| compound | system | theory | remark | result |
|---|---|---|---|---|
| reaction Ir(EtCp)(cod)* → Ir(cyclo[C(CHCH3)CHCHCHCH])(cod)* + H* on Ir(211) precovered with 5.5 H per nm² | 1.82 nm² cell, cod: 1,5-cyclooctadiene | harmonic transition-state theory on r2SCAN+rVV10//rev-vdW-DF2 | the same calculation in rev-vdW-DF2 missed its lab check on clean surfaces' barriers; an adsorbate's ring lies on the surface, and has nearly left its metal; may be too fast, as any rise to the separated fragments isn't counted | log10 of the forward rate constant in s⁻¹ at 200 °C 7.5; log10 of the forward rate constant in s⁻¹ at 300 °C 8.4; log10 of the forward rate constant in s⁻¹ at 400 °C 9.1 |
| the reaction AlH(CH3)2* → Al(CH3)2* + H* on Al-terminated θ-CuAl2(001) precovered with 9.6 Cl per nm² | 1.46 nm² cell | rev-vdW-DF2 | the layer has a lower arrangement that the search missed; the surface itself rearranges; the layer rearranges into a higher form than its reference, and a lower one may exist; may include a further rebuilding of the surface | breaking Al-H bond distance at the TS 2.16 angstrom; absolute value of the transition-state imaginary frequency, frozen slab 67 1/cm; net Bader charge of the adsorbate at the transition state 0.15 e; ZPVE correction to the forward barrier height -0.02 eV |
| clean alpha-Al2O3 (1-102) | ordered monolayer of the carboxylic acid C19H38O2 (R-COOH → RCOO* + H*, R = octadecyl, H* on a surface anion), surface density 2.74 molecules per nm², 2 in each cell | optB88-vdW on rev-vdW-DF2 geometries | this kind of calculation missed its lab check; such changes were mostly too negative | change in work function after coating, taken as the vacuum-level step with band bending neglected -1.07 eV |
| cubic diamond (C) | nitrogen at an interstitial site (N(i)), overall spin moment 0 μB when the defect charge is +1, 1 μB when it is 0 | hybrid DFT (HSE06) | - | configuration-coordinate difference ΔQ between the q = +1 and q = 0 equilibrium geometries 0.45 amu^½ Å; maximum atomic displacement between charge states +1 and 0 0.04 angstrom |
| sphalerite ZnTe | phosphorus-on-tellurium substitution (P(Te)), N_defect = 1e20 cm^-3, charge state -1, free-carrier scattering omitted | PBEsol (partly with r2SCAN force constants) + T-matrix and Boltzmann transport | the same calculation in r2SCAN missed its lab check on dopants that give free carriers; the defect's scattering is probably a little low | avg. phonon-defect scattering rate (ΔIFC only, f = 0.5 THz) 0.016 ns⁻¹; avg. phonon-defect scattering rate (ΔIFC only, f = 1 THz) 0.68 ns⁻¹; avg. phonon-defect scattering rate (ΔIFC only, f = 1.5 THz) 11 ns⁻¹; avg. phonon-defect scattering rate (ΔIFC only, f = 2 THz) 17 ns⁻¹ |
| the reaction Si2H6* → 2 SiH3* on Rh(211) precovered with 5.6 Cl per nm² | 1.07 nm² cell | r2SCAN+rVV10//rev-vdW-DF2 | the same calculation in rev-vdW-DF2 missed its lab check on clean surfaces' barriers; an adsorbed state may be short-lived; only a state on top of the layer, and a chemisorbed one may have been missed; it may split as it lands; the path may rise further; only an estimate, as no saddle converged; the slab's lower magnetic state isn't used; the top lies below the separated reactants or products | ETS − EIS, with the adsorbed reactant as initial state -0.15 eV |
| Pt impurity at the Sigma 3 (111) symmetric tilt boundary about [1-10] in bcc Mo | segregation site: most compressed Mo, boundary area per solute atom = 0.69 nm² | DFT (r2SCAN) | this method missed its lab check | solute segregation energy, referenced to a substitutional site in bulk Mo (negative values favour segregation) -1.42 eV |
| the reaction CH2C(CH)CH2* → CH2CCH* + CH2* on Al-terminated Ni2Al3(10-11) | - | harmonic transition-state theory on r2SCAN+rVV10//rev-vdW-DF2 | the same calculation in rev-vdW-DF2 missed its lab check on barriers | log10 of the forward rate constant in s⁻¹ at 200 °C -4.4; log10 of the forward rate constant in s⁻¹ at 300 °C -1.4; log10 of the forward rate constant in s⁻¹ at 400 °C 0.8; log10 of the site-normalized backward rate constant in s⁻¹ at unit coverages, 300 °C -3.3 |